Relaxed structures from a DFT study of In on Hf's site near the interface of amorphous HfO2 on amorphous In3GaZn2O8

They can include metastable forms and reference structures, such as a clean host or a free molecule. Learned potentials proposed many of the starting structures, and made any amorphous part.

A periodic cell (Ga10Hf39In31O160Zn20, net moment 1 μB), relaxed in r2SCAN:
260
Lattice="11 0 0 0 11 0 0 0 26.6804" pbc="T T T"
O 7.92 0.931 0.028
In 1.744 9.27 0.233
O 4.343 5.707 0.33
O 5.237 0.01 0.623
O 3.468 8.255 0.737
Ga 0.834 4.093 0.762
O 10.507 5.41 0.924
In 9.639 1.835 0.958
Zn 5.011 1.896 1.067
O 0.396 7.806 1.131
O 7.006 5.332 1.436
Zn 6.922 7.412 1.457
O 7.463 9.587 1.516
O 8.856 7.343 1.615
In 9.663 9.391 1.782
O 0.574 2.622 1.938
O 0.71 10.218 1.917
In 1.879 0.964 1.996
O 1.929 5.056 2.01
In 4.812 9.493 1.978
Zn 7.152 0.437 2.082
In 3.655 6.492 2.096
O 3.566 2.172 2.429
Zn 5.917 4.126 2.428
In 8.885 5.252 2.352
Ga 0.728 6.471 2.412
O 9.181 0.395 2.471
O 6.412 2.281 2.509
O 9.129 3.191 2.776
O 5.381 7.606 2.768
O 3.129 10.427 2.967
Zn 3.02 3.808 3.31
O 2.121 7.347 3.295
O 4.603 5.016 3.471
O 5.816 10.722 3.503
O 10.501 5.929 3.673
In 1.534 9.253 3.711
Zn 4.276 0.875 3.823
O 10.261 9.089 3.893
Zn 7.719 2.394 3.963
In 10.99 3.381 3.99
O 7.883 5.619 4.249
O 0.675 1.27 4.26
In 9.928 0.123 4.51
In 5.761 6.572 4.666
In 9.228 7.38 4.67
O 1.851 3.936 4.809
O 7.27 8.088 4.894
O 8.004 0.695 4.972
In 6.641 9.954 5.298
O 3.499 1.356 5.472
O 9.795 3.66 5.649
O 7.049 3.091 5.69
O 3.836 6.914 5.679
O 1.843 9.304 5.765
Ga 8.094 4.64 5.854
In 1.536 1.16 6.22
In 2.608 5.269 6.22
O 4.736 9.723 6.299
O 6.298 5.494 6.373
O 10.652 0.043 6.517
Ga 3.354 8.477 6.521
O 9.895 7.936 6.553
Ga 4.254 0.422 6.886
Zn 5.5 3.595 6.869
In 7.624 1.423 6.985
Zn 0.31 9.176 6.977
O 7.431 10.35 7.205
O 5.553 1.588 7.414
O 8.809 5.315 7.448
O 3.829 4.237 7.503
O 1.016 5.534 7.477
In 10.576 3.981 7.674
O 2.729 0.304 7.884
O 0.854 2.261 7.916
Ga 9.139 7.055 7.939
O 9.081 2.33 8.09
Zn 6.362 6.061 8.184
O 2.847 8.096 8.259
In 10.321 0.582 8.564
O 7.53 7.553 8.749
O 6.33 4.08 8.804
O 0.497 9.762 8.857
Zn 1.469 6.731 8.975
In 7.019 9.67 9.097
O 10.409 7.022 9.281
Zn 5.409 1.308 9.427
Zn 2.128 1.941 9.351
In 2.641 9.8 9.511
In 4.311 4.462 9.568
O 4.966 10.378 9.591
O 7.281 1.198 9.694
O 9.05 10.029 9.725
In 8.014 3.359 9.756
O 10.043 4.242 9.798
O 5.27 6.428 9.831
O 3.98 2.443 9.884
O 2.643 5.645 10.231
Ga 10.509 8.799 10.252
O 10.431 1.202 10.522
O 2.308 0.455 10.728
O 1.332 8.013 10.7
Ga 9.799 5.909 10.779
In 7.006 7.063 11.015
In 3.752 7.193 11.113
In 8.525 0.56 11.25
O 1.648 2.959 11.189
O 8.003 5.257 11.168
O 6.644 9.096 11.169
O 9.163 7.663 11.33
In 10.599 3.034 11.598
O 3.539 9.157 11.589
Ga 5.145 10.128 11.57
O 8.487 2.689 11.766
Zn 0.768 0.39 11.854
In 3.557 1.921 11.931
O 4.056 4.078 12.086
In 2.026 4.788 12.11
O 10.808 9.694 12.071
O 5.43 0.894 12.225
O 10.865 5.24 12.176
O 5.392 6.768 12.544
In 1.345 8.347 12.782
Zn 8.045 4.21 12.906
In 9.134 8.796 13.104
O 8.077 10.702 13.051
O 10.803 1.504 13.155
O 2.588 6.591 13.176
Ga 4.978 5.107 13.267
O 2.592 0.986 13.556
O 5.206 9.857 13.669
O 6.393 4.1 13.801
O 10.711 7.504 13.87
O 1.216 3.919 13.954
Zn 5.869 8.05 13.994
O 7.722 7.692 14.061
Hf 6.355 0.428 14.227
Zn 3.378 10.367 14.337
O 9.2 4.583 14.41
Hf 10.971 5.589 14.38
Zn 9.765 0.708 14.678
Hf 1.175 2.022 14.695
O 2.242 8.771 14.664
O 4.308 5.301 15.001
O 5.193 1.935 15.092
O 8.067 0.446 15.408
Hf 3.133 7 15.352
O 0.473 10.94 15.376
Zn 8.282 6.724 15.574
O 10.417 2.419 15.664
O 4.895 7.98 15.677
Hf 5.809 3.904 15.778
O 1.483 5.915 15.827
O 2.452 2.383 16.222
O 5.841 10.763 16.172
O 9.994 5.961 16.252
O 3.103 10.727 16.284
O 7.475 2.815 16.384
Hf 9.248 3.872 16.435
O 6.941 5.462 16.384
Hf 1.357 9.742 16.68
Hf 4.334 1.206 16.851
O 7.644 7.957 17.046
Hf 5.812 8.944 17.208
Hf 7.788 0.932 17.334
O 4.641 3.415 17.347
O 2.491 7.838 17.272
O 10.795 8.3 17.376
O 0.137 4.117 17.582
Hf 0.648 6.43 17.656
O 9.481 10.7 17.669
Hf 2.024 3.325 17.911
O 8.627 4.664 18.217
O 5.94 1.282 18.309
O 9.239 2.096 18.253
Hf 9.04 8.822 18.342
Hf 7.071 6.033 18.354
O 5.311 7.4 18.436
O 4.492 9.917 18.521
O 7.223 10.038 18.527
O 1.284 10.685 18.473
O 3.353 1.878 18.668
O 2.182 5.193 18.71
O 0.888 2.154 19.125
Hf 10.485 0.578 19.24
O 5.983 4.816 19.346
Hf 5.235 2.996 19.447
Hf 10.058 3.693 19.436
Hf 3.608 8.17 19.391
O 10.681 5.885 19.499
O 8.343 7.2 19.494
O 1.49 7.733 19.739
O 10.013 9.497 20.001
Hf 2.504 0.683 20.101
Hf 5.898 10.704 20.051
O 6.834 2.431 20.5
Hf 1.532 5.792 20.639
O 3.624 6.576 20.636
O 4.521 1.056 20.71
O 9.825 1.96 20.718
O 8.72 4.51 20.736
O 2.713 9.719 20.733
O 5.076 9.046 20.914
O 0.636 0.197 21.013
O 0.489 4.01 21.041
O 4.286 3.688 21.13
Hf 9.299 6.357 21.144
Hf 0.706 9.084 21.195
O 7.339 10.663 21.395
O 2.297 1.95 21.71
O 0.104 6.987 21.882
Hf 7.5 3.469 21.99
Hf 0.323 2.16 22.09
O 8.037 7.625 22.097
Hf 4.419 5.499 22.191
O 6.433 5.197 22.368
O 2.273 5.647 22.529
Hf 3.901 9.152 22.632
Hf 4.145 2.144 22.673
Hf 8.208 9.537 22.681
O 1.957 8.563 22.819
O 10.222 9.414 22.802
O 4.155 0.056 23.066
O 8.869 5.372 23.093
O 6.198 2.367 23.267
O 8.892 2.616 23.301
O 4.837 7.35 23.262
O 4.066 4.084 23.604
O 0.609 0.685 23.736
O 0.434 3.264 23.825
Hf 7.261 6.579 23.796
Hf 1.371 6.864 23.828
O 7.286 8.634 24.282
O 8.628 10.928 24.276
O 3.199 1.948 24.572
Hf 9.72 4.206 24.558
Hf 7.506 1.704 24.696
Hf 10.517 10.26 24.695
O 3.741 9.129 24.842
O 6.183 0.157 24.898
O 10.945 5.91 24.909
O 5.782 5.787 25.003
O 2.816 6.277 25.055
O 0.583 8.5 25.242
In 4.137 0.15 25.313
Hf 1.194 1.911 25.276
O 8.065 3.488 25.547
O 8.418 6.254 25.501
Hf 3.86 4.275 25.572
Hf 4.489 7.372 25.577
Hf 7.261 9.869 26.053
O 10.846 0.571 26.217
O 10.611 3.133 26.218
O 9.291 9.144 26.226
O 5.325 3.145 26.348
O 2.168 3.524 26.32
Zn 6.769 4.696 26.309
Hf 10.042 7.115 26.339
O 2.373 0.338 26.573
O 6.048 8.281 26.592

A periodic cell (Ga10Hf39In31O160Zn20, net moment 1 μB), relaxed in r2SCAN:
260
Lattice="11 0 0 0 11 0 0 0 26.6804" pbc="T T T"
O 4.36 5.84 0.319
In 1.688 9.318 0.283
O 5.236 0.086 0.683
Ga 0.87 4.082 0.725
O 3.481 8.368 0.665
O 10.541 5.398 0.91
In 9.654 1.835 0.966
Zn 5.04 1.975 1.136
O 0.407 7.81 1.123
O 7.007 5.332 1.432
Zn 6.917 7.435 1.437
O 7.479 9.636 1.484
O 8.871 7.331 1.572
In 9.618 9.396 1.808
O 0.596 2.644 1.925
O 1.974 5.071 1.954
In 4.833 9.541 2.007
O 0.685 10.234 1.954
In 1.873 0.982 2.075
In 3.669 6.556 2.092
Zn 7.183 0.435 2.193
In 8.893 5.27 2.332
Ga 0.739 6.457 2.382
O 9.219 0.43 2.491
O 3.57 2.193 2.474
O 6.438 2.316 2.539
Zn 5.962 4.16 2.505
O 9.153 3.213 2.77
O 5.383 7.649 2.767
O 3.122 10.432 2.998
Zn 3.034 3.854 3.302
O 2.122 7.357 3.268
O 4.608 5.069 3.469
O 5.808 10.737 3.564
O 10.524 5.923 3.659
In 1.527 9.248 3.731
Zn 4.279 0.894 3.859
O 10.256 9.088 3.908
Zn 7.766 2.418 3.978
In 10.994 3.424 3.988
O 7.896 5.626 4.24
O 0.698 1.299 4.261
In 9.952 0.14 4.512
In 5.765 6.602 4.674
In 9.24 7.371 4.679
O 1.858 3.974 4.795
O 7.284 8.103 4.884
O 8.026 0.702 4.979
In 6.654 9.959 5.33
O 3.501 1.367 5.506
O 7.05 3.101 5.69
O 9.794 3.668 5.651
O 3.836 6.926 5.684
O 1.848 9.287 5.781
Ga 8.083 4.656 5.861
In 1.542 1.182 6.233
In 2.612 5.279 6.23
O 4.75 9.718 6.342
O 6.314 5.52 6.367
O 10.674 0.05 6.518
Ga 3.363 8.478 6.545
O 9.897 7.935 6.562
Ga 4.257 0.42 6.91
Zn 5.495 3.594 6.873
In 7.629 1.438 6.98
Zn 0.311 9.176 6.983
O 7.465 10.359 7.221
O 5.565 1.578 7.426
O 3.824 4.242 7.509
O 8.812 5.316 7.461
O 1.011 5.544 7.477
In 10.578 3.988 7.673
O 2.728 0.306 7.903
O 0.857 2.271 7.927
Ga 9.145 7.054 7.95
O 9.087 2.331 8.097
Zn 6.364 6.065 8.177
O 2.861 8.093 8.286
In 10.321 0.582 8.565
O 6.336 4.083 8.808
O 7.537 7.558 8.76
O 0.498 9.761 8.865
Zn 1.47 6.728 8.977
In 7.026 9.676 9.103
O 10.417 7.024 9.292
Zn 5.418 1.314 9.432
Zn 2.135 1.944 9.359
In 2.638 9.806 9.521
In 4.314 4.462 9.563
O 4.97 10.381 9.602
O 7.288 1.203 9.708
O 9.056 10.028 9.738
In 8.02 3.362 9.759
O 10.052 4.245 9.806
O 5.275 6.431 9.824
O 3.987 2.444 9.892
O 2.648 5.647 10.239
Ga 10.514 8.798 10.261
O 10.441 1.2 10.523
O 2.318 0.457 10.746
O 1.345 8.018 10.713
Ga 9.809 5.908 10.788
In 7.013 7.062 11.005
In 3.757 7.208 11.085
O 1.658 2.964 11.196
O 8.01 5.258 11.173
O 6.646 9.091 11.178
In 8.536 0.563 11.252
O 9.171 7.66 11.339
In 10.611 3.032 11.594
O 3.547 9.159 11.616
Ga 5.152 10.132 11.57
O 8.501 2.69 11.773
Zn 0.77 0.385 11.855
In 3.563 1.922 11.937
O 4.06 4.076 12.09
In 2.035 4.793 12.115
O 10.812 9.693 12.082
O 5.439 0.894 12.235
O 10.876 5.241 12.189
O 5.387 6.763 12.534
In 1.352 8.35 12.793
Zn 8.06 4.213 12.905
O 8.078 10.7 13.046
In 9.137 8.797 13.107
O 10.828 1.511 13.161
O 2.577 6.588 13.209
Ga 4.993 5.102 13.258
O 2.615 0.998 13.579
O 5.219 9.86 13.686
O 6.402 4.083 13.79
O 10.717 7.508 13.887
O 1.239 3.928 13.972
Zn 5.875 8.047 13.97
O 7.726 7.687 14.056
Hf 6.368 0.427 14.219
Zn 3.388 10.369 14.338
O 9.204 4.6 14.415
Hf 10.988 5.593 14.39
Zn 9.781 0.719 14.673
Hf 1.191 2.033 14.703
O 2.246 8.772 14.685
O 4.321 5.287 14.998
O 5.194 1.923 15.1
Hf 3.143 6.98 15.34
O 8.085 0.434 15.399
O 0.484 10.942 15.379
Zn 8.297 6.695 15.547
O 10.432 2.422 15.669
O 4.901 7.972 15.654
Hf 5.818 3.886 15.764
O 1.495 5.913 15.849
O 5.87 10.773 16.191
O 2.461 2.363 16.259
O 10.008 5.948 16.268
O 3.121 10.722 16.292
O 7.484 2.796 16.378
Hf 9.257 3.861 16.43
O 6.957 5.44 16.367
Hf 1.368 9.737 16.658
Hf 4.351 1.198 16.868
O 7.651 7.931 17.03
Hf 5.819 8.926 17.181
Hf 7.788 0.911 17.323
O 4.672 3.395 17.35
O 2.527 7.826 17.292
O 10.816 8.289 17.359
O 0.145 4.098 17.603
Hf 0.659 6.418 17.674
O 9.48 10.68 17.655
Hf 2.022 3.303 17.941
O 8.62 4.638 18.214
O 5.952 1.268 18.347
O 9.236 2.069 18.259
Hf 7.086 6.026 18.329
Hf 9.054 8.798 18.313
O 5.309 7.373 18.396
O 4.498 9.888 18.501
O 7.231 10.006 18.513
O 1.286 10.664 18.467
O 3.39 1.878 18.727
O 2.198 5.176 18.726
O 0.895 2.112 19.131
Hf 10.476 0.551 19.236
O 5.973 4.843 19.346
Hf 3.589 8.126 19.315
Hf 5.263 3.028 19.44
Hf 10.046 3.667 19.436
O 10.674 5.857 19.5
O 8.351 7.187 19.477
O 1.465 7.691 19.705
O 10.015 9.471 19.981
Hf 5.925 10.643 20.031
Hf 2.481 0.643 20.093
O 6.814 2.454 20.53
Hf 1.522 5.766 20.646
O 9.828 1.932 20.715
O 8.709 4.495 20.726
O 3.611 6.593 20.656
O 2.721 9.667 20.69
O 4.509 0.962 20.77
O 5.115 8.983 20.864
O 0.635 0.158 21.009
O 0.489 3.985 21.032
O 4.269 3.681 21.128
Hf 9.294 6.338 21.13
Hf 0.7 9.048 21.171
O 7.371 10.641 21.358
O 2.3 1.915 21.702
O 0.102 6.969 21.872
Hf 7.511 3.48 22.022
Hf 0.323 2.134 22.091
O 8.035 7.6 22.087
Hf 4.4 5.483 22.195
O 6.414 5.187 22.387
O 2.263 5.628 22.54
Hf 3.922 9.054 22.542
Hf 4.152 2.187 22.674
Hf 8.21 9.514 22.67
O 4.354 0.048 22.782
O 1.969 8.542 22.79
O 10.224 9.377 22.786
O 8.868 5.343 23.078
O 4.822 7.329 23.225
O 6.195 2.381 23.272
O 8.918 2.596 23.29
O 4.04 4.073 23.645
O 0.59 0.67 23.715
O 0.452 3.246 23.814
Hf 7.277 6.57 23.8
Hf 1.353 6.868 23.826
O 8.624 10.905 24.246
O 7.278 8.622 24.267
O 3.186 1.738 24.46
Hf 9.741 4.193 24.553
Hf 7.533 1.694 24.688
O 3.867 9.27 24.679
Hf 10.514 10.236 24.679
O 6.171 0.174 24.903
O 10.945 5.903 24.907
O 5.765 5.83 25.006
O 2.828 6.367 25.043
O 0.611 8.508 25.232
Hf 1.204 1.867 25.265
In 4.178 0.18 25.484
O 8.049 3.513 25.496
O 8.423 6.25 25.491
Hf 4.513 7.477 25.543
Hf 3.88 4.41 25.614
Hf 7.3 9.894 26.074
O 10.864 0.538 26.195
O 10.624 3.11 26.203
O 2.201 3.523 26.24
O 9.305 9.136 26.199
Zn 6.78 4.71 26.311
O 5.271 3.206 26.379
Hf 10.04 7.117 26.353
O 2.366 0.38 26.628
O 7.968 0.965 26.643
O 6.044 8.329 26.571

A periodic cell (Ga10Hf39In31O160Zn20, charge +1), relaxed in r2SCAN:
260
Lattice="11 0 0 0 11 0 0 0 26.6804" pbc="T T T"
O 4.359 5.922 0.311
In 1.655 9.353 0.298
O 3.482 8.448 0.604
O 5.245 0.133 0.706
Ga 0.867 4.094 0.72
O 10.537 5.407 0.903
In 9.648 1.846 0.978
O 0.396 7.827 1.119
Zn 5.033 2.024 1.156
O 6.998 5.357 1.432
Zn 6.906 7.46 1.436
O 7.483 9.656 1.472
O 8.863 7.343 1.556
In 9.608 9.403 1.819
O 0.593 2.664 1.922
O 1.98 5.094 1.934
In 4.819 9.572 2.01
O 0.671 10.255 1.968
In 1.861 1.004 2.112
In 3.671 6.587 2.096
Zn 7.173 0.445 2.209
In 8.888 5.285 2.33
Ga 0.739 6.47 2.376
O 9.209 0.442 2.496
O 3.564 2.214 2.489
O 6.443 2.337 2.544
Zn 5.979 4.183 2.529
O 9.151 3.227 2.767
O 5.374 7.683 2.761
O 3.113 10.449 3.006
O 2.12 7.386 3.244
Zn 3.035 3.883 3.302
O 4.608 5.097 3.461
O 5.802 10.752 3.57
O 10.523 5.936 3.651
In 1.519 9.264 3.747
Zn 4.279 0.913 3.869
O 10.25 9.096 3.913
Zn 7.771 2.429 3.986
In 10.99 3.443 3.991
O 7.895 5.632 4.239
O 0.696 1.31 4.258
In 9.947 0.15 4.518
In 5.76 6.618 4.678
In 9.237 7.375 4.687
O 1.853 3.998 4.786
O 7.281 8.114 4.868
O 8.022 0.709 4.982
In 6.651 9.966 5.335
O 3.493 1.374 5.513
O 7.048 3.106 5.696
O 9.789 3.672 5.651
O 3.83 6.931 5.68
O 1.847 9.286 5.792
Ga 8.079 4.662 5.865
In 1.538 1.186 6.239
In 2.612 5.282 6.238
O 4.747 9.722 6.343
O 6.314 5.528 6.364
O 10.676 0.052 6.518
O 9.895 7.934 6.568
Ga 3.365 8.478 6.553
Ga 4.252 0.422 6.912
Zn 5.494 3.595 6.873
In 7.627 1.441 6.987
Zn 0.306 9.177 6.987
O 7.466 10.36 7.224
O 5.563 1.577 7.425
O 3.825 4.242 7.511
O 8.811 5.314 7.467
O 1.008 5.543 7.48
In 10.575 3.987 7.677
O 2.725 0.308 7.909
O 0.855 2.271 7.933
Ga 9.151 7.05 7.958
O 9.088 2.33 8.102
Zn 6.37 6.062 8.176
O 2.872 8.089 8.297
In 10.321 0.582 8.567
O 6.338 4.081 8.808
O 7.543 7.553 8.767
O 0.497 9.758 8.869
Zn 1.472 6.723 8.979
In 7.027 9.668 9.103
O 10.426 7.021 9.3
Zn 5.418 1.309 9.427
Zn 2.138 1.941 9.361
In 2.633 9.808 9.522
In 4.319 4.456 9.564
O 4.968 10.374 9.608
O 7.286 1.204 9.709
O 9.055 10.023 9.74
In 8.021 3.36 9.764
O 10.055 4.243 9.813
O 5.28 6.428 9.817
O 3.989 2.438 9.894
O 2.653 5.644 10.243
Ga 10.515 8.795 10.263
O 10.444 1.19 10.529
O 1.364 8.021 10.716
O 2.324 0.45 10.757
Ga 9.814 5.901 10.797
In 7.018 7.054 11.002
In 3.761 7.221 11.052
In 8.533 0.557 11.246
O 1.663 2.959 11.199
O 8.012 5.251 11.182
O 6.644 9.082 11.183
O 9.178 7.653 11.342
In 10.617 3.024 11.592
Ga 5.154 10.131 11.565
O 3.557 9.153 11.651
O 8.509 2.68 11.779
Zn 0.77 0.378 11.855
In 3.565 1.917 11.938
O 4.064 4.065 12.089
In 2.043 4.787 12.116
O 10.817 9.684 12.087
O 5.444 0.887 12.243
O 10.882 5.23 12.201
O 5.377 6.747 12.525
In 1.359 8.345 12.798
Zn 8.066 4.202 12.907
O 8.079 10.691 13.039
In 9.141 8.79 13.107
O 10.859 1.513 13.171
O 2.553 6.572 13.24
Ga 5.005 5.084 13.252
O 2.638 1.009 13.601
O 5.234 9.861 13.715
O 6.402 4.045 13.789
O 10.721 7.502 13.9
Zn 5.878 8.039 13.937
O 1.262 3.922 13.992
O 7.726 7.67 14.042
Hf 6.377 0.428 14.209
Zn 3.395 10.365 14.335
O 9.199 4.613 14.423
Hf 0.003 5.587 14.393
Zn 9.796 0.721 14.656
Hf 1.214 2.033 14.72
O 2.248 8.768 14.698
O 4.327 5.26 14.995
O 5.184 1.898 15.132
Hf 3.146 6.952 15.324
O 8.101 0.43 15.381
O 0.496 10.943 15.383
Zn 8.305 6.644 15.504
O 4.906 7.949 15.626
O 10.436 2.419 15.669
Hf 5.811 3.859 15.755
O 1.505 5.898 15.863
O 5.913 10.783 16.228
O 2.461 2.313 16.331
O 10.02 5.923 16.285
O 3.144 10.701 16.301
O 7.484 2.775 16.387
Hf 9.261 3.846 16.427
O 6.964 5.41 16.352
Hf 1.379 9.724 16.636
Hf 4.37 1.161 16.911
O 7.661 7.898 17.004
Hf 5.827 8.893 17.136
Hf 7.788 0.888 17.302
O 2.551 7.809 17.297
O 10.841 8.271 17.334
O 4.681 3.365 17.368
O 0.16 4.06 17.629
O 9.477 10.659 17.639
Hf 0.672 6.396 17.678
Hf 2.029 3.266 17.996
O 8.613 4.612 18.215
O 9.23 2.04 18.272
Hf 7.107 6.029 18.298
Hf 9.082 8.762 18.273
O 5.969 1.244 18.417
O 5.314 7.364 18.368
O 4.514 9.882 18.475
O 7.252 9.948 18.494
O 1.274 10.637 18.47
O 2.209 5.155 18.738
O 3.459 1.859 18.861
Hf 10.447 0.522 19.24
O 0.905 2.056 19.155
Hf 3.581 8.112 19.262
Hf 5.286 3.097 19.431
Hf 10.033 3.645 19.442
O 5.979 4.896 19.369
O 10.665 5.832 19.501
O 8.362 7.176 19.457
O 1.444 7.663 19.683
O 10.006 9.448 19.96
Hf 5.999 10.568 19.973
Hf 2.413 0.599 20.09
O 6.738 2.446 20.593
Hf 1.512 5.752 20.643
O 3.601 6.607 20.639
O 9.823 1.917 20.723
O 8.687 4.473 20.72
O 2.71 9.633 20.664
O 5.134 8.959 20.828
O 0.608 0.126 21.02
O 4.466 0.717 21.024
O 0.492 3.967 21.024
O 4.242 3.688 21.121
Hf 9.283 6.319 21.118
Hf 0.681 9.011 21.155
O 7.403 10.628 21.327
O 2.305 1.886 21.705
O 0.088 6.96 21.864
Hf 7.502 3.493 22.049
Hf 0.326 2.125 22.095
O 8.037 7.59 22.079
Hf 4.391 5.521 22.172
O 4.422 0.148 22.398
O 6.396 5.191 22.398
O 2.26 5.638 22.535
Hf 3.917 9.031 22.488
Hf 4.126 2.309 22.736
Hf 8.213 9.503 22.667
O 1.972 8.536 22.769
O 10.22 9.361 22.783
O 8.858 5.323 23.066
O 4.793 7.335 23.185
O 6.158 2.409 23.3
O 8.896 2.591 23.302
O 0.583 0.673 23.718
O 4.017 4.132 23.667
O 0.439 3.245 23.807
Hf 7.285 6.569 23.801
Hf 1.339 6.878 23.823
O 8.611 10.899 24.239
O 7.26 8.617 24.255
O 3.176 1.702 24.434
Hf 9.734 4.197 24.563
O 3.946 9.364 24.554
Hf 7.526 1.7 24.694
Hf 10.506 10.235 24.676
O 6.152 0.186 24.886
O 10.942 5.904 24.904
O 5.754 5.884 25.007
O 2.829 6.427 25.037
O 0.616 8.52 25.223
Hf 1.193 1.865 25.273
In 4.179 0.206 25.538
O 8.026 3.53 25.492
O 8.428 6.244 25.48
Hf 4.516 7.549 25.513
Hf 3.861 4.489 25.647
Hf 7.307 9.912 26.067
O 10.861 0.531 26.196
O 10.614 3.106 26.201
O 2.19 3.549 26.213
O 9.298 9.137 26.183
Zn 6.768 4.736 26.312
O 5.236 3.262 26.399
Hf 10.037 7.126 26.354
O 2.357 0.414 26.639
O 7.972 0.975 26.627
O 6.036 8.368 26.566
